First-principles data

Sc₄ZrCu in P4/mmm, #123, neutral vacant Sc site (Va_{Sc}) (12-fold site), supercell of 24 atoms; LDA; density of states within about 0.4 eV of the Fermi energy: 1.433 states/eV per atom
MnPtF₆ in R3̄, #148; r²SCAN+rVV10 (remark: not the ground state; doubtful: it includes the strain energy of another functional's geometry); formation energy: -2.1 eV/atom
MnP-type rhodium monoarsenide (100) surface, film thickness 5.6 Å; HSE06 (remark: doubtful: it includes the strain energy of another functional's geometry); surface energy γ: 1.7 J m⁻²
Fe₇B₃ in P6₃mc, #186; r2SCAN; a: 7.191 Å; c-axis length: 4.273 Å
Ca₃ZnO₄ in Pmn2₁, #31, neutral antisite Zn on the Ca sublattice (Zn_{Ca}) (site 1 of 2), relative to the pure elements, supercell of 32 atoms; MACE-MPA-0 (machine-learned potential); E_form: 3.2 eV
MoCo₆Al in P6̄m2, #187, neutral vacant Co site (Va_{Co}) (site 2 of 2), supercell of 24 atoms; PBEsol; density of states within about 0.4 eV of the Fermi energy: 1.284 states/eV per atom; DOS spin polarization near EF: -32.99 %; total magnetic moment per cell: 13.01 μB; largest local magnetic moment (spin contribution): 0.979 μB
L12 Pt3In in Pm-3m, (311) surface, 7.2 Å film; r2SCAN; surface energy γ: 1.7 J m⁻²
Au₂SnBi (100) surface in Pmmn, #59, film thickness 4.4 Å; BLYP (remark: doubtful: it includes the strain energy of another functional's geometry); surface energy γ: 0.2 J m⁻²
ErSeI in Pmmn, #59, isolated sheet, 2 layers thick; rVV10 (remark: not the ground state); total magnetic moment per atom: 1.0 μ_B/atom
Y₃PdAl₅ in P6̄2m, #189; MACE-MPA-0 (machine-learned potential); lowest optical-branch frequency at the BZ center (negative for an imaginary mode): 98.95 cm⁻¹
Zr6N5O in C2/m; TM (remark: doubtful: it includes the strain energy of another functional's geometry); formation energy: -2.0 eV/atom
arsenopyrite-type iridium pernitride; MACE-MPA-0+D3(BJ) (machine-learned potential) (remark: doubtful); formation energy: 0.3 eV/atom
Ti8Nb in I4/mmm; PBEsol; second-order elastic constant C33: 131.2 GPa; second-order elastic constant C44: 57.79 GPa; ν (Hill average): 0.392; polycrystalline longitudinal sound velocity: 5.527 km/s; polycrystalline shear wave velocity: 2.332 km/s; θD from elastic constants: 306.7 K
Cu₂HgSnS₂Te₂ in Fmm2, #42; r2SCAN; a: 8.379 Å; b-axis length: 8.393 Å; c-axis length: 11.66 Å
trirutile zinc tantalate, Ni on the Zn site (Ni_{Zn}), 1 in every 4 substituted; PBEsol; total magnetic moment per cell: 2 μB; largest local magnetic moment (spin contribution): 1.563 μB
L12 scandium trialuminide in Pm3̄m, #221, neutral antisite Sc on the Al sublattice (Sc_{Al}), supercell of 32 atoms; r2SCAN; density of states within about 0.4 eV of the Fermi energy: 0.353 states/eV per atom
MnFeAl (100) surface in P4/nmm, #129, film thickness 4.2 Å; r2SCAN; calculated bandgap: 0.0 eV
MgHfPtZn in F-43m, Al substituting for Pt, 25% Al; HSE06; density of states within about 0.4 eV of the Fermi energy: 0.263 states/eV per atom
Na2ThF6 in P321, (10-10) surface, 15.6 Å film; HSE06; mean nearest-neighbour distance: 2.274 Å; film thickness t from the outermost nuclear positions: 14.00 Å; minimum nearest-neighbour distance: 2.200 Å
ZrCr₆Ge₆ in P6/mmm, #191, neutral interstitial C atom (Cᵢ), supercell of 39 atoms; LDA; density of states within about 0.4 eV of the Fermi energy: 0.855 states/eV per atom
HfRhPdSn (110) surface in F4̄3m, #216, film thickness 9.2 Å; HSE06 (remark: doubtful: it includes the strain energy of another functional's geometry); surface energy γ: 1.4 J m⁻²
Ta₃NbO₈F₄ in Pmm2, #25; HSE06; average bond length from Nb to its 6 closest atoms: 1.974 Å
KCaAs (100) surface in P4/nmm, #129, film thickness 7.6 Å; PBEsol; ionization potential (IP): 3.5 eV
Cu₂GeSSe₂ (100) surface in Imm2, #44, film thickness 11.7 Å; mBEEF (remark: doubtful: it includes the strain energy of another functional's geometry); surface energy γ: 0.3 J m⁻²
Ag₂Cd₃HgAl₂S₈ in Pm, #6; HSE06; mean atomic volume: 24 Å³/atom
YRh₂Zn₂ in P4/mbm, #127; HSE06; calculated bandgap: 0.0 eV
Ga₅P₂As₂Sb in C2, #5; MACE-MPA-0+D3(BJ) (machine-learned potential); θD from elastic constants: 327.7 K
scheelite-type SrMoO4 in I41/a; LDA; average electron effective mass: 2.38 m0
Cd₄ZnS₃Se₂ (010) surface in Cm, #8, film thickness 6.2 Å; r2SCAN; E_vac − E_CBM: 3.9 eV
FeCoNi₃Pt₃ in C2/m, #12; GAM; density of states within about 0.4 eV of the Fermi energy: 1.141 states/eV per atom; DOS spin polarization near EF: -74.35 %; largest local magnetic moment (spin contribution): 3.300 μB
PtPd2Au in R-3m, (11-20) surface, 11.1 Å film; HSE06; work function φ: 4.9 eV
MgLaCuP₂ in P3m1, #156, In on the Mg site (In_{Mg}), 1 in every 6 substituted; r2SCAN; a: 4.122 Å; c-axis length: 7.072 Å; average nearest-neighbor distance at the 4-coordinate dopant site: 2.571 Å; lattice volume change on a per-atom basis: 1.189 %